Within non-spin-polarized r2SCAN+rVV10//rev-vdW-DF2 in VASP, the reaction Al(CH3CH(CH3)O)(N(CH3)2)* → Al(CH3CH(CH3)O)* + N(CH3)2* on Al3Ti(110) (remark: the same calculation in rev-vdW-DF2 missed its lab check; these minima needn't be the lowest) is found to have a forward energy barrier measured from the nearest reactant-side minimum along the reaction path of 1.128 eV and a reverse activation energy relative to the adjacent product-side local minimum of 0.611 eV.
Within CCSD(T)//ωB97X-D3(BJ), the oxidative addition RhCl(CO)(g) + SiH2Cl2(g) → RhH(SiHCl2)Cl(CO)(g) (remark: the same calculation in ωB97M-V missed its lab check on activation energies; a lower saddle may exist; its basis overbinds saddles with such heavy atoms, so the barrier is probably too low) is found to have a TS enthalpy at 298 K vs. separated reactants (triplet path, step 2 of 2) of 43.1 kJ mol⁻¹.
The band of the N-H stretch of hydrogen-bonded NH2 bonded to Hf and Si (one mode per cell) at the reacting site after the step N-H* + Hf(OMe)4 → N-Hf(OMe)3* + MeOH on (0001) surface of β-Si3N4 bearing 6.0 NH2 and 6.0 NH per square nanometer (1.5 nm² cell) was studied in DFT-PBEsol (remark: not checked against measurements; the product may have lower forms), where its IIR per cell (E ⊥ surface) equals 46 km/mol.
Within DFT-r2SCAN, N on O's site in amorphous InGaZnO4 (cooled at 270 K/ps) (charge +1, as N bonded to an O, with O bonded to Zn at 2.08 Å, In at 2.24 Å, and N bonded to Ga at 1.91 Å, Zn at 2.09 Å, In at 2.23 Å) (remark: a learned potential made the glass) is found to have an O–N bond length of 1.521 Å, a highest harmonic frequency from a partial Hessian of the defect atoms only of 765 cm^-1, a Bader charge of that O of -0.84 e and a Bader charge of that N of -0.93 e.
Within transition-state theory on rev-vdW-DF2//r2SCAN+rVV10, the reaction [C6H6N]* + Mo(cht)(CO)3 → [C6H6N]Mo(cht)(CO)2* + CO (Mo(cht)(CO)3 = tricarbonyl(cycloheptatriene)molybdenum) at a full inhibitor layer of aniline (bound by aniline + OH* → C6H6N* + H2O; 4.5 per nm²) on amorphous Al2O3 with 7.2 OH/nm² (1.11 nm² cell, gas at 10 Pa) (remark: not checked against measurements; from a constrained structure, not a true saddle; one patch of a glass that a learned potential made; the slab has a lower form; with estimated vibrations) is found to have an activation energy for reaction out of the adsorbed state from the Arrhenius equation at 250 °C of 5.95 eV, a log10[k(250 °C)/s⁻¹] for the adsorbed precursor state reacting of -45.5 and a log10 of the reaction probability at 250 °C of -59.5.
Within a mean-field microkinetic model on r2SCAN+rVV10//rev-vdW-DF2 (worse than guessing on published processes), thermal ALD of Ir on Ir(111) from IrCl3, then CH3CH2OH (doses: 10 Pa for 2 s then 100 Pa for 10 s, with 5 s purges) (remark: this model missed its lab check; no growth of Ir; that may be false, as this functional puts deposition too far uphill) is found to have a net per-cycle Ir growth at 100 °C of 0.00 atoms/nm² and a net per-cycle Ir growth at 200 °C of 0.0083 atoms/nm².
Within vdW-DF2, Ga(NMe2)3 adsorbed on bare Cu(111) (coverage 0.67 per nm², intact) is found to have a shortest Ga(adsorbate)-Cu(surface) bond length of 2.61 Å.
Within r2SCAN+rVV10, the reaction C3H9OSi* + H2O → C3H10OSi + OH* at a full inhibitor layer of (diethylamino)trimethylsilane (bound by SiMe3(NEt2) + H* → SiC3H9* + C4H11N; 2.5 per nm²) on amorphous HfO2 with 6.7 OH/nm² (1.19 nm² cell) (remark: this method missed its lab check on layers' densities and losses; one patch of a glass that a learned potential made) is found to have an activation barrier from the adsorbed state of 0.80 eV, an apparent barrier (transition state vs. separated reactants) of 0.00 eV, an energy of the adsorbed products relative to the separated reactants of -0.03 eV, an energy of the separated products relative to the separated reactants of 0.42 eV and an energy required to desorb the gaseous product of 0.46 eV.
Within DFT-r2SCAN, P42/nmc tetragonal HfO2, Sc on 6.25% of cation sites, compensating O vacancies on 1.56% of O sites (clamped to the polar phase's (001) plane at -2% biaxial strain, in its own lowest orientation, one quasi-random Hf30Sc2O63 cell) (remark: not checked against measurements) is found to have an average high-frequency dielectric constant ε∞ of 4.74.
Within DFT-r2SCAN, molybdenum interstitial in hydrogenated SiCN glass, 39 at.% hydrogen (charge 0, mean over cells' lowest sites) (remark: not checked against measurements; the glass is a bond-switching model) is found to have a solution energy referenced to bulk Mo of 2.85 eV and an E_sol vs. isolated Mo atom of -2.76 eV.
Within PBEsol on rescaled r2SCAN geometries (VASP), Se solute atom at an P lattice site, coherent TB on (111), in cubic GaP (No. 216) (a rotation twin, charge +1) (remark: not checked against measurements; uncertain by about 0.005 eV from the potential step across the fault) is found to have a dopant segregation energy at the site closest to the fault plane, taken from the side of the polar fault with the lower dopant energy, negative values meaning segregation is favored of -0.024 eV.
Within ωB97M-V/SMD//B3LYP-D4, the oxidative reaction of H2O2 with the Ge–H bond of GeH(SiH3)2–H (a molecular model of SiGe) in aqueous medium (3 further explicit waters, etchant at 1 mol/L, one-step oxidation) (remark: this method missed its lab check) is found to have a Gibbs free energy of the reactant complex relative to the separated reactants at 25 °C of 29.4 kJ mol⁻¹ and a G(product complex) − G(separated reactants) at 25 °C of -328.9 kJ mol⁻¹.
an interstitial N atom beneath the W(110) surface (the most weakly bound atom of an adsorbed layer of 5.3 N atoms/nm² (3 per cell), with the others left on the surface, most stable site up to 2.15 Å deep) was studied in RPBE on rescaled rev-vdW-DF2 geometries (remark: the same calculation in rev-vdW-DF2 missed its lab check on pure metals), where its energy with respect to surface-adsorbed N equals 2.02 eV.
gaseous SnCl2(NCMe) (name: (acetonitrile)dichlorotin) was studied in ωB97X-D3(BJ), where its Hirshfeld atomic charge of Sn equals 0.44 e, its partial charge per Cl atom (Hirshfeld) equals -0.28 e and its Hirshfeld charge on the acetonitrile ligand equals 0.11 e.
the Σ5 (001) twist grain boundary in diamond-cubic Ge was studied in DFT-r2SCAN (remark: not checked against measurements), where its ideal work of separation referenced to relaxed pristine surfaces equals 2.49 J m⁻² and its Griffith work of fracture of the perfect crystal on the boundary planes equals 3.20 J m⁻².
the gas-phase ligand exchange MoF6 + AlI3 → MoF5I + AlFI2 was studied in PW6B95-D3(BJ)//ωB97X-D3(BJ) (ωB97X-V for some structures) (remark: not checked against measurements), where its ΔHTS (298 K, singlet, step 1 of 2, vs. separated reactants) equals -21.5 kJ mol⁻¹.